Relaxed structures from a DFT study of the recoil ejection of O from the surface of initially bare Ru(10-10), then modified (added O: 13.1 per nm²)

They can include metastable forms, forms that only their symmetry keeps from distorting, and reference structures, such as a clean host or a free molecule. Many lattices were held, and may come from another functional. Learned potentials proposed many of the starting structures, and made any amorphous part.

A slab (12 O and 64 Ru atoms), relaxed in r2SCAN with the first 16 atoms held:
76
Lattice="10.788 0 0 0 8.5036 0 0 0 23.3" pbc="T T F"
Ru 0 1.063 2
Ru 2.697 1.063 2
Ru 5.394 1.063 2
Ru 8.091 1.063 2
Ru 0 5.315 2
Ru 2.697 5.315 2
Ru 5.394 5.315 2
Ru 8.091 5.315 2
Ru 1.349 3.189 2.779
Ru 4.045 3.189 2.779
Ru 6.742 3.189 2.779
Ru 9.44 3.189 2.779
Ru 1.349 7.441 2.779
Ru 4.045 7.441 2.779
Ru 6.742 7.441 2.779
Ru 9.44 7.441 2.779
Ru 1.347 1.067 4.289
Ru 4.048 1.067 4.288
Ru 6.741 1.067 4.289
Ru 9.442 1.067 4.288
Ru 1.348 5.306 4.264
Ru 4.046 5.306 4.264
Ru 6.742 5.306 4.265
Ru 9.439 5.306 4.263
Ru 0.001 3.192 5.078
Ru 2.697 3.191 5.075
Ru 5.395 3.192 5.078
Ru 8.091 3.191 5.075
Ru 0 7.436 5.069
Ru 2.697 7.439 5.069
Ru 5.394 7.436 5.069
Ru 8.091 7.439 5.069
Ru 0 1.075 6.633
Ru 2.699 1.073 6.63
Ru 5.394 1.075 6.633
Ru 8.093 1.073 6.629
Ru -0.001 5.313 6.667
Ru 2.698 5.314 6.663
Ru 5.393 5.313 6.667
Ru 8.092 5.314 6.663
Ru 1.349 3.163 7.435
Ru 4.045 3.165 7.445
Ru 6.743 3.163 7.435
Ru 9.44 3.165 7.445
Ru 1.349 7.455 7.372
Ru 4.046 7.459 7.371
Ru 6.743 7.455 7.373
Ru 9.44 7.459 7.372
Ru 1.348 5.283 8.911
Ru 4.045 5.29 8.917
Ru 6.742 5.283 8.911
Ru 9.438 5.29 8.917
Ru 1.348 1.137 9.077
Ru 4.046 1.135 9.077
Ru 6.742 1.137 9.076
Ru 9.44 1.135 9.077
Ru 0.003 7.412 9.722
Ru 2.691 7.412 9.726
Ru 5.397 7.412 9.722
Ru 8.085 7.412 9.726
Ru 2.711 3.325 9.952
Ru 5.376 3.324 9.952
Ru 8.106 3.325 9.952
Ru 10.77 3.324 9.952
O 0.001 0.727 10.522
O 2.697 0.729 10.521
O 5.395 0.727 10.522
O 8.091 0.73 10.521
O 1.346 6.299 10.661
O 4.046 6.313 10.664
O 6.74 6.299 10.661
O 9.44 6.313 10.664
O 1.346 3.466 11.285
O 4.043 3.47 11.317
O 6.739 3.466 11.286
O 9.437 3.47 11.318
